DFT results

| compound | symmetry | system | functional | r_min(Cu–Te), charge state q = -2 [Å] | displacement of Cu from the lattice site in charge state -2 [Å] |
|---|---|---|---|---|---|
| monoclinic BiSbTe₃ | P2/m | Cu-on-Sb substitution, alloy with ordered site occupancies | HSE | 2.56 | 1.23 |